DFT results

* a (001) superlattice of perovskite SrTiO3 and SrZrO3, 2 and 2 cation planes in turn, stress-free: r²SCAN+rVV10 (remark: not checked against measurements) energy measured from the phase-separated perovskites 0.5 SrTiO<sub>3</sub> + 0.5 SrZrO<sub>3</sub> 65.9 meV per formula unit